r2SCAN+rVV10 gives a surface Si atom (bonded to 4 Ni and Si, and to Cl of the adsorbate; level with the adsorbate-free surface's top heavy atom) beside intact adsorbed WOCl4 on clean NiSi(010) (Pnma setting, b the shortest axis) (adsorption density 0.89 nm⁻²) (remark: the thin slab distorts; the surface is metastable, as it has a lower form; at best metastable, as a reacted form is lower) a minimum bond distance r$_{min}$(Si–Ni) of 2.26 Å, a longest Si-Ni bond distance of 2.39 Å, a d_Si-Si of 2.47 Å and a Si(surface)-Cl(adsorbate) bond distance of 2.22 Å.